First-principles data

DFT (r2SCAN) run on ScAl7N8 in Cm, vanadium (V, which isn't a vacancy) on Sc's site, an ordered alloy finished: Q_Bader(V), q = +2 = 2.03 e, Q_Bader(V), q = +1 = 1.89 e, Q_Bader(V), q = 0 = 1.67 e, Q_Bader(V), q = -1 = 1.36 e